Formula  Symmetry  Theory  Result  measured
tin disulfide  No. 194  r2SCAN+rVV10 shifted to the HSE06 gap  refractive index at 589 nm (across c) 2.66; refractive index at 589 nm (along c) 2.40  SnS2 (P-3m1): refractive index = 2.85 (in the basal plane), refractive index = 2.16 (along c)
LaPdCrO6  No. 163  r2SCAN shifted to the HSE06 gap  refractive index at 589 nm (across c) 3.28; refractive index at 589 nm (along c) 3.00  -
K3LaY2Se6  No. 12  r2SCAN+rVV10 shifted to the HSE06 gap  refractive index at 589 nm (perpendicular to the ab plane) 2.29; refractive index at 589 nm (along b) 2.45; refractive index at 589 nm (along a) 2.45  -
AgNb(AsO4)2  P-3m1  r2SCAN shifted to the HSE06 gap  refractive index at 589 nm (across c) 1.96; refractive index at 589 nm (along c) 2.04  -